First-principles data

compound  space group  system  theory  remark  formation energy [eV]
Co9B2Ge4  I-42m  neutral O interstitial, 30-atom cell, from the pure elements  optPBE-vdW  doubtful: it includes the strain energy of another functional's geometry  0.65
YW4O12  I4/mmm, no. 139  neutral interstitial H (H_i), 34-atom host supercell, chemical potentials taken from the elemental phases  rMS-RPBEl  doubtful: it includes the strain energy of another functional's geometry  3.62
La2Pd4NiSb3  P-4m2, no. 115  neutral Ni antisite on the Sb site (Ni_Sb) (5-fold site), 30-atom host supercell, chemical potentials taken from the elemental phases  PBEsol  -  2.46
Pb2HfSnO6  R3  neutral Pb vacancy (site 1 of 2), 30-atom cell, from the pure elements  PBEsol  -  4.09
In5Al3As8  Cm  neutral As vacancy (site 5 of 8), 32-atom cell, from the pure elements  r²SCAN  doubtful: it includes the strain energy of another functional's geometry  3.29
Mn2IrCo3Ga2  P-4m2, no. 115  neutral Co antisite on the Mn site (Co_Mn), 32-atom host supercell, chemical potentials taken from the elemental phases  PBEsol  -  0.70
Sr2IrCoSi2  P-4m2  neutral Si vacancy, 24-atom cell, from the pure elements  PBEsol  -  3.33
TiNbMo2Al12  I4/mmm, no. 139  neutral Nb antisite on the Al site (Nb_Al) (next to 8 Al and 4 Mo), 32-atom host supercell, chemical potentials taken from the elemental phases  PBEsol  -  0.63